First-principles data

PBEsol on r2SCAN+rVV10 geometries gives a suspended 6-cation-layer-thick TiO2 membrane cut parallel to the (101) plane of anatase (I41/amd) (clean surface, 2×1 supercell) (remark: not checked against measurements; these methods wrongly put other TiO2 phases below rutile) an energy difference ΔE relative to the bulk tetragonal rutile (P42/mnm) phase of 57.0 meV per cation and an E_rel of the parent bulk (ref. bulk rutile, P42/mnm) of -63.4 meV per cation.